DFT results

Formula  Symmetry  Theory  Density of states N(E) averaged over approximately EF ± 0.2 eV [states/eV per atom]
SrAgAl2Si  Imm2  HSE12s  0.197